Calculated properties

We ran r2SCAN ΔSCF on r2SCAN+rVV10 geometries on a C atom (bonded to 3 H and N; one of 9 alike) of intact adsorbed Ta(NMe2)5 on clean (110) surface of molybdenum (coverage 0.89 per nm²) (remark: its lab check passed, but had no case like this; partly dissociated, with a bond stretched by over 18%; at best metastable, as a reacted form is lower) and found that its C 1s BE (vs. E_F, one-point calibration to experiment) is 285.50 eV.